DFT results

When O7 Sn1 Ti2 Zn2 (Cmcm, orthorhombic) is calculated with r2SCAN shifted to the HSE06 gap, the n (E ∥ a, λ = 589 nm) is 2.15, the refractive index along the b axis at 589 nm is 2.11 and the refractive index for 589 nm light polarised parallel to the c-axis is 2.27.
We ran r2SCAN+rVV10 shifted to the HSE06 gap on AlPo (P63/mmc) and found that its refractive index at 589 nm (E ⊥ c) is 3.63 and its refractive index for 589 nm light polarised parallel to the c-axis is 3.23.
We ran r2SCAN shifted to the HSE06 gap on Ag2TiTe3O12 (C2/m) and found that its refractive index along the b axis at 589 nm is 1.98, its RI at 589 nm (50° from the c axis) is 1.98 and its index of refraction at 15° to the a-axis for a wavelength of 589 nm is 2.09.
When Cu1 Mg30 O32 Zn1 (P4/mmm, tetragonal) is calculated with r2SCAN shifted to the HSE06 gap, the refractive index at 589 nm (E ⊥ c) is 1.67 and the refractive index for 589 nm light polarised parallel to the c-axis is 1.70.